Calculated properties

| crystal | space group | theory | result |
|---|---|---|---|
| Co2FeV3(PO4)6 | P1 | r²SCAN+U | Co 3d PDOS per atom integrated over occupied states 7.1; barycentre of the filled part of the Co 3d band referenced to the valence band edge E_v -4.09 eV; Fe 3d PDOS per atom integrated over occupied states 5.6; barycentre of the filled part of the Fe 3d band referenced to the valence band edge E_v -7.21 eV; V 3d PDOS per atom integrated over occupied states 3.0; barycentre of the filled part of the V 3d band referenced to the valence band edge E_v -3.85 eV |
| CsRbYb2P2 | P4mm | r²SCAN+rVV10 | Cs 5p PDOS per atom integrated over occupied states 5.9; barycentre of the filled part of the Cs 5p band referenced to the valence band edge E_v -10.96 eV; Rb 4p PDOS per atom integrated over occupied states 5.9; barycentre of the filled part of the Rb 4p band referenced to the valence band edge E_v -13.70 eV; Yb 5d PDOS per atom integrated over occupied states 1.6; Yb 4f PDOS per atom integrated over occupied states 13.8 |
| InNi8La3 | R3m, #160 | r2SCAN meta-GGA | In 5s PDOS per atom integrated over occupied states 1.2; band center ε_5s − E_F of occupied In states -6.09 eV; In 5p PDOS per atom integrated over occupied states 2.2; band center ε_5p − E_F of occupied In states -3.42 eV |
| GaCaB3O7 | Cmme, #67 | r2SCAN meta-GGA | Ga 4s PDOS per atom integrated over occupied states 0.5; barycentre of the filled part of the Ga 4s band referenced to the valence band edge E_v -6.19 eV; Ga 4p PDOS per atom integrated over occupied states 0.8; barycentre of the filled part of the Ga 4p band referenced to the valence band edge E_v -4.16 eV; B 2p PDOS per atom integrated over occupied states 1.0; barycentre of the filled part of the B 2p band referenced to the valence band edge E_v -5.43 eV |
| Ni2In-type FeMnGe | P63/mmc, #194 | r2SCAN meta-GGA | Ge 4p PDOS per atom integrated over occupied states 3.3; band center ε_4p − E_F of occupied Ge states -4.38 eV |
| CaSr6Ba12 | R-3, #148 | r2SCAN meta-GGA | Ba 5p PDOS per atom integrated over occupied states 6.0; band center ε_5p − E_F of occupied Ba states -14.81 eV |
| Hf3N4 | Fd-3m, #227 | r2SCAN meta-GGA | Hf 5d PDOS per atom integrated over occupied states 1.9; barycentre of the filled part of the Hf 5d band referenced to the valence band edge E_v -3.12 eV; N 2p PDOS per atom integrated over occupied states 4.2; barycentre of the filled part of the N 2p band referenced to the valence band edge E_v -2.46 eV |
| Ag2Y3Ge4 | C2/m, #12 | r2SCAN meta-GGA | Y 4d PDOS per atom integrated over occupied states 2.1; band center ε_4d − E_F of occupied Y states -2.57 eV; Ag 4d PDOS per atom integrated over occupied states 9.7; band center ε_4d − E_F of occupied Ag states -5.86 eV; Ge 4s PDOS per atom integrated over occupied states 1.4; band center ε_4s − E_F of occupied Ge states -9.15 eV |
| Ga3Ni2Eu | Cmcm, #63 | r2SCAN meta-GGA | Ga 4s PDOS per atom integrated over occupied states 1.1; band center ε_4s − E_F of occupied Ga states -6.99 eV; Ga 4p PDOS per atom integrated over occupied states 2.2; band center ε_4p − E_F of occupied Ga states -3.41 eV |
| La3Pt2Ga9 | Immm | r2SCAN meta-GGA | La 5d PDOS per atom integrated over occupied states 2.2; band center ε_5d − E_F of occupied La states -2.58 eV; La 4f PDOS per atom integrated over occupied states 0.2; band center ε_4f − E_F of occupied La states -1.92 eV; Pt 5d PDOS per atom integrated over occupied states 8.9; band center ε_5d − E_F of occupied Pt states -3.60 eV |
| CaCuV2O7 | P2/c | r²SCAN+U | Cu 3d PDOS per atom integrated over occupied states 9.1; barycentre of the filled part of the Cu 3d band referenced to the valence band edge E_v -3.10 eV; V 3d PDOS per atom integrated over occupied states 2.9; barycentre of the filled part of the V 3d band referenced to the valence band edge E_v -3.17 eV; O 2p PDOS per atom integrated over occupied states 4.9; barycentre of the filled part of the O 2p band referenced to the valence band edge E_v -2.21 eV |
| Y2BaS4 | Pnma, #62 | r²SCAN+rVV10 | Ba 5p PDOS per atom integrated over occupied states 6.0; barycentre of the filled part of the Ba 5p band referenced to the valence band edge E_v -11.91 eV; Y 4d PDOS per atom integrated over occupied states 1.7; S 3p PDOS per atom integrated over occupied states 5.0; barycentre of the filled part of the S 3p band referenced to the valence band edge E_v -1.69 eV |
| Ga4Pt3NiY2 | P-4m2, #115 | r2SCAN meta-GGA | Y 4d PDOS per atom integrated over occupied states 1.9; band center ε_4d − E_F of occupied Y states -2.78 eV; Ni 3d PDOS per atom integrated over occupied states 8.8; band center ε_3d − E_F of occupied Ni states -1.91 eV; Pt 5d PDOS per atom integrated over occupied states 9.0; band center ε_5d − E_F of occupied Pt states -3.85 eV |
| IrYP | I41md, #109 | r2SCAN meta-GGA | Y 4d PDOS per atom integrated over occupied states 2.0; band center ε_4d − E_F of occupied Y states -3.05 eV; Ir 5d PDOS per atom integrated over occupied states 8.1; band center ε_5d − E_F of occupied Ir states -3.07 eV; P 3p PDOS per atom integrated over occupied states 3.7; band center ε_3p − E_F of occupied P states -4.48 eV |
| Mn4MoNb5 | P4/mmm, #123 | r2SCAN meta-GGA | Nb 4d PDOS per atom integrated over occupied states 4.2; band center ε_4d − E_F of occupied Nb states -2.58 eV; Mo 4d PDOS per atom integrated over occupied states 5.3; band center ε_4d − E_F of occupied Mo states -2.17 eV; Mn 3d PDOS per atom integrated over occupied states 5.9; band center ε_3d − E_F of occupied Mn states -1.77 eV |
| ordered Mg0.5Zn0.5Au | P4/mmm, #123 | r2SCAN meta-GGA | Au 5d PDOS per atom integrated over occupied states 9.8; band center ε_5d − E_F of occupied Au states -5.08 eV; Zn 3d PDOS per atom integrated over occupied states 10; band center ε_3d − E_F of occupied Zn states -7.87 eV |
| AlZn5La2 | Cmcm, #63 | r2SCAN meta-GGA | La 5d PDOS per atom integrated over occupied states 2.8; band center ε_5d − E_F of occupied La states -1.85 eV; La 4f PDOS per atom integrated over occupied states 0.2; band center ε_4f − E_F of occupied La states -1.24 eV; Zn 3d PDOS per atom integrated over occupied states 10; band center ε_3d − E_F of occupied Zn states -7.25 eV |
| C16H16CaO5S | Cmc21, #36 | r²SCAN+rVV10 | S 3p PDOS per atom integrated over occupied states 2.7; barycentre of the filled part of the S 3p band referenced to the valence band edge E_v -4.11 eV |
| Au3Pd2Np | Imm2, #44 | r2SCAN meta-GGA | Au 5d PDOS per atom integrated over occupied states 9.6; band center ε_5d − E_F of occupied Au states -4.59 eV |
| Pt4BaB4 | I4/m, #87 | r2SCAN meta-GGA | Ba 5p PDOS per atom integrated over occupied states 6.0; band center ε_5p − E_F of occupied Ba states -13.35 eV; Pt 5d PDOS per atom integrated over occupied states 8.8; band center ε_5d − E_F of occupied Pt states -4.66 eV; B 2p PDOS per atom integrated over occupied states 2.5; band center ε_2p − E_F of occupied B states -4.98 eV |
| Y6GeC2S3 | C2/m, #12 | r2SCAN meta-GGA | Y 4d PDOS per atom integrated over occupied states 1.9; Ge 4s PDOS per atom integrated over occupied states 1.3; band center ε_4s − E_F of occupied Ge states -7.96 eV; Ge 4p PDOS per atom integrated over occupied states 3.2; band center ε_4p − E_F of occupied Ge states -1.35 eV; C 2p PDOS per atom integrated over occupied states 3.4 |
| LiMoO2 | C2/m | r²SCAN+U | Mo 4d PDOS per atom integrated over occupied states 4.2; barycentre of the filled part of the Mo 4d band referenced to the valence band edge E_v -3.02 eV; O 2p PDOS per atom integrated over occupied states 5.1; barycentre of the filled part of the O 2p band referenced to the valence band edge E_v -3.97 eV |
| SrPtTe | P63/mmc | r²SCAN+rVV10 | Pt 5d PDOS per atom integrated over occupied states 9.3; band center ε_5d − E_F of occupied Pt states -3.55 eV; Te 5s PDOS per atom integrated over occupied states 1.8; band center ε_5s − E_F of occupied Te states -13.10 eV; Te 5p PDOS per atom integrated over occupied states 4.7; band center ε_5p − E_F of occupied Te states -4.70 eV |
| Zn2AuMn | I4/mmm, #139 | r2SCAN meta-GGA | Mn 3d PDOS per atom integrated over occupied states 5.7; band center ε_3d − E_F of occupied Mn states -3.50 eV; Au 5d PDOS per atom integrated over occupied states 9.7; band center ε_5d − E_F of occupied Au states -5.53 eV; Zn 3d PDOS per atom integrated over occupied states 10; band center ε_3d − E_F of occupied Zn states -7.95 eV |
| BaSrEuBiO6 | P-1 | r2SCAN meta-GGA | Bi 6s PDOS per atom integrated over occupied states 1.0; barycentre of the filled part of the Bi 6s band referenced to the valence band edge E_v -8.83 eV; Bi 6p PDOS per atom integrated over occupied states 1.1; barycentre of the filled part of the Bi 6p band referenced to the valence band edge E_v -4.21 eV; O 2p PDOS per atom integrated over occupied states 5.1; barycentre of the filled part of the O 2p band referenced to the valence band edge E_v -2.11 eV |
| CeNa2I6 | R-3, #148 | r²SCAN+rVV10 | Ce 5d PDOS per atom integrated over occupied states 2.1; Ce 4f PDOS per atom integrated over occupied states 1.1; barycentre of the filled part of the Ce 4f band referenced to the valence band edge E_v -0.50 eV; I 5p PDOS per atom integrated over occupied states 5.3; barycentre of the filled part of the I 5p band referenced to the valence band edge E_v -1.06 eV |
| RhMoVTi | P4mm, #99 | r2SCAN meta-GGA | Ti 3d PDOS per atom integrated over occupied states 2.8; band center ε_3d − E_F of occupied Ti states -2.22 eV; V 3d PDOS per atom integrated over occupied states 3.8; band center ε_3d − E_F of occupied V states -2.11 eV; Mo 4d PDOS per atom integrated over occupied states 5.4; band center ε_4d − E_F of occupied Mo states -2.25 eV |
| PbRu4Sc5 | P4/mmm, #123 | r2SCAN meta-GGA | Sc 3d PDOS per atom integrated over occupied states 1.8; band center ε_3d − E_F of occupied Sc states -1.88 eV; Ru 4d PDOS per atom integrated over occupied states 7.5; band center ε_4d − E_F of occupied Ru states -1.79 eV; Pb 6s PDOS per atom integrated over occupied states 1.6; band center ε_6s − E_F of occupied Pb states -9.13 eV |
| orthorhombic CrHoO3 | - | r²SCAN+U | Ho 5d PDOS per atom integrated over occupied states 1.2; barycentre of the filled part of the Ho 5d band referenced to the valence band edge E_v -3.85 eV; Cr 3d PDOS per atom integrated over occupied states 4.1; barycentre of the filled part of the Cr 3d band referenced to the valence band edge E_v -2.29 eV; O 2p PDOS per atom integrated over occupied states 5.0; barycentre of the filled part of the O 2p band referenced to the valence band edge E_v -3.31 eV |
| Ga2InMg8 | C2/m, #12 | r2SCAN meta-GGA | Ga 4p PDOS per atom integrated over occupied states 3.9; band center ε_4p − E_F of occupied Ga states -2.53 eV |
| Sn3LuEu4S12 | Pmc21, #26 | r2SCAN meta-GGA | Sn 5s PDOS per atom integrated over occupied states 1.2; band center ε_5s − E_F of occupied Sn states -8.81 eV; Sn 5p PDOS per atom integrated over occupied states 1.9; S 3p PDOS per atom integrated over occupied states 4.6; band center ε_3p − E_F of occupied S states -3.19 eV |
| Ir2Mg2P | P4/mbm, #127 | r2SCAN meta-GGA | Ir 5d PDOS per atom integrated over occupied states 8.3; band center ε_5d − E_F of occupied Ir states -3.68 eV; P 3p PDOS per atom integrated over occupied states 3.7; band center ε_3p − E_F of occupied P states -6.08 eV |